We ran DFT-PBE on Li2AgAuPd2O4 (Pmm2) (+2% biaxial strain in the (100) plane, other dimensions held) (remark: doubtful: the gap is so narrow that the bands may be inverted) and found that its hole effective mass (harmonic mean over directions) is 0.530 m_0.
We ran DFT-PBE on Y₂La₄O₉ (C2/m) ((001) biaxial strain, ε = +2%) (remark: doubtful) and found that its hole effective mass (harmonic mean over directions) is 4.317 m_0.
We ran DFT-r2SCAN on Al₃ScN₄ (Cm) (same cell size and shape as GaAl₃N₄) (remark: doubtful) and found that its hole effective mass (harmonic mean over directions) is 4.019 m_0.
When B₂CS (R3m) (at 4.5 gigapascals) is calculated with PW91, the hole effective mass (harmonic mean over directions) is 0.428 m_0.
When In4TeSe2S (P3m1) is calculated with r²SCAN+D3(BJ), the hole effective mass (harmonic mean over directions) is 0.277 m_0.
When NaNbSe2 (P63/mmc) is calculated with DFT-PBEsol, the hole effective mass (harmonic mean over directions) is 0.761 m_0.
When GeSi₅N₈ (Pm) ((010) biaxial strain, ε = -2%) is calculated with GFN1-xTB (tight binding), the hole effective mass (harmonic mean over directions) is 1.748 m_0, the energy relative to the unstrained structure is 11.29 meV/atom and the mean in-plane stress σ∥ (positive = tensile) is -7.955 GPa.
When TiHfBr₅Cl₃ (P1) ((001) biaxial strain, ε = -1.5%) is calculated with PBE+D3(BJ) (remark: doubtful), the hole effective mass (harmonic mean over directions) is 1.474 m_0.
We ran optB88-vdW on Al₂GaB₂N₅ (R3m) and found that its hole effective mass (harmonic mean over directions) is 0.664 m_0.
We ran DFT-PBEsol on AlIn₄P₅ (Imm2) (at 8 gigapascals) and found that its hole effective mass (harmonic mean over directions) is 0.307 m_0.
When MgSnO2 (Imma) is calculated with PBE+D3(BJ), the hole effective mass (harmonic mean over directions) is 0.474 m_0.
We ran DFT-PBE on MgSrOTe (Cmcm) and found that its hole effective mass (harmonic mean over directions) is 0.517 m_0.
We ran DFT (LDA) on AlZnScO₄ (R3m) ((0001) biaxial strain, ε = -1.5%) (remark: doubtful) and found that its hole effective mass (harmonic mean over directions) is 1.764 m_0.
We ran DFT-PBE on Ba2SrHf3O9 (P-3m1) (remark: doubtful) and found that its hole effective mass (harmonic mean over directions) is 1.230 m_0.
We ran WC on ZnAl2ZrN4 (Pm) (remark: doubtful) and found that its hole effective mass (harmonic mean over directions) is 2.275 m_0.
We ran WC on a 2D form of GaTe (in-plane εxx = εyy = -0.75%) and found that its hole effective mass (harmonic mean over directions) is 2.203 m_0.
We ran AM05 on LaLu2SbO6 (R32) and found that its hole effective mass (harmonic mean over directions) is 2.164 m_0.
When MgO (Fm-3m) (+1% biaxial strain in the (001) plane) is calculated with DFT-PBE, the hole effective mass (harmonic mean over directions) is 0.848 m_0, the energy relative to the unstrained structure is 1.694 meV/atom and the mean in-plane stress σ∥ (positive = tensile) is 2.792 GPa.
When SnCdNa₂Se₄ (I-42m) (same cell size and shape as Na₂CdSnTe₄) is calculated with DFT-PBEsol, the hole effective mass (harmonic mean over directions) is 0.775 m_0.
When GeSi3O8 (C2/m) is calculated with DFT-r2SCAN, the hole effective mass (harmonic mean over directions) is 1.268 m_0.
We ran DFT (LDA) on HgPbSeTe (R3m) and found that its hole effective mass (harmonic mean over directions) is 0.635 m_0.
When AuKS₅ (Ibam) (+3.6% [010]/[001] shear strain) is calculated with DFT-PBE (remark: doubtful: the differences between the cells may be largely numerical noise or rounding), the hole effective mass (harmonic mean over directions) is 1.802 m_0.
We ran PBE+D3(BJ) on SnMg₂GeO₆ (R3) ((11-20) biaxial strain, ε = -1%) (remark: doubtful) and found that its hole effective mass (harmonic mean over directions) is 2.086 m_0.
When Ti₂CaBaO₆ (P4/mmm) (-0.5% uniaxial strain parallel to [110]) is calculated with DFT-PBEsol (remark: doubtful), the hole effective mass (harmonic mean over directions) is 1.178 m_0.
We ran DFT-r2SCAN on Hf₂ZnMgO₆ (R3) (remark: doubtful) and found that its hole effective mass (harmonic mean over directions) is 2.218 m_0.
When Ga₃P₂As (Imm2) is calculated with DFT-PBEsol, the hole effective mass (harmonic mean over directions) is 0.184 m_0.
We ran DFT-PBE on Ga₂BiLuO₆ (P-3m1) and found that its hole effective mass (harmonic mean over directions) is 1.323 m_0.
We ran WC on wurtzite SiGe (P6₃mc) and found that its hole effective mass (harmonic mean over directions) is 0.169 m_0.
We ran DFT-r2SCAN on Cd₂Sn₃MgO₆ (P4mm) (at 4.5 gigapascals) (remark: doubtful: the gap is so narrow that the bands may be inverted) and found that its hole effective mass (harmonic mean over directions) is 0.648 m_0.
When matlockite (PbFCl) (P4/nmm) (+3% biaxial strain in the (001) plane, other dimensions held) is calculated with DFT-PBE, the hole effective mass (harmonic mean over directions) is 1.437 m_0, the energy relative to the unstrained structure is 11.17 meV/atom and the mean in-plane stress σ∥ (positive = tensile) is 2.946 GPa.
When Mo4SSe5Te2 (Pm) is calculated with PBE+rVV10L, the hole effective mass (harmonic mean over directions) is 1.140 m_0.
We ran rev-vdW-DF2 on Al₈Te₂Se₃S₃ (Cm) (-2.25% biaxial strain parallel to (100), zero out-of-plane strain) and found that its hole effective mass (harmonic mean over directions) is 0.357 m_0, its energy relative to the unstrained structure is 9.666 meV/atom and its mean in-plane stress σ∥ (positive = tensile) is -2.787 GPa.